Computed values

| compound | symmetry | case | functional | remark | result |
|---|---|---|---|---|---|
| MgPb | Pmma | - | LDA (VWN) | - | mean Fermi velocity 11.28 10⁵ m/s |
| AgInS2 | Pna21 | (010) surface, 12.3 Å film | PBEsol | - | electron affinity 4.77 eV |
| ilmenite-type magnesium metasilicate | - | Sn_Mg, 1 out of 14 | MACE-MPA-0 (machine-learned potential) | - | substitution energy 5.94 eV |
| zabuyelite (Li2CO3) | C2/c | (001) surface, 5.8 Å film | RPBE | - | ionization energy 5.80 eV |
| rhombohedral chromium(III) chloride | - | Co_Cr, 1 out of 8 | LDA | - | net spin moment of the cell 3 μB; largest spin moment on one atom 2.749 μB |
| tetragonal perovskite lead titanate | - | - | HSE06 | - | calculated band gap 3.26 eV |
| TaNbN | P3m1 | (11-20) surface, film 7.7 angstroms in thickness | PET-MAD-S 1.6 (machine-learned potential) | - | surface energy 2.91 J/m² |
| HfSSe | Cm | - | GLLB-SC | - | hole mass (harmonic mean over directions) 0.346 m_e |
| Li2FeCoP2 | P-4m2 | Cu substituting for Li, 1 in 8 | PBEsol | doubtful: it includes the strain energy of another functional's geometry | substitution energy 1.06 eV |
| BeSnAs2 | R3m | (11-20) surface, 3.9 Å film | LDA | - | surface energy 0.68 J/m² |
| Ge3C | - | (11-20) film, ≈7-Å-thick layer | PBE | - | electron affinity 4.28 eV |
| FeB-type TiSi | Pnma | (100) surface, 9.7 Å film | PET-OMat-S (machine-learned potential) | - | surface energy 2.27 J/m² |